Formula, System, Functional, Remark, Result
Sn on Ru's site in amorphous Ru46W28N26, mean over sites, RPBE on r2SCAN geometries, not checked against measurements; a learned potential made the glass; some hops end in hardly any well; only 1 site gave a value; sites were chosen for an easy hop of the host's atom, "migration barrier into a neighboring Ru vacancy 0.09 eV; E_a(vacancy hop) − E_a(Ru self-hop), from barrier difference minus vacancy binding -1.80 eV"
Ru-site Hf in amorphous Ru72B28, site-averaged, PBEsol on r2SCAN geometries, not checked against measurements; a learned potential made the glass; only 1 site gave a value; sites were chosen for an easy hop of the host's atom, migration barrier into a neighboring Ru vacancy 0.41 eV